First-principles data

F_O in the TiN(111)/m-HfO2(001)/TiN(111) stack, in monoclinic HfO2, 8.4 Å from the outermost electrode layer at interface 1, site with 3 Hf nearest neighbours, areal density 6.3×10¹³ cm⁻²; LAK (remark: one site in one model; not checked against measurements); E^f at EF of the metal electrode, vs. F2 and O2 molecules 0.80 eV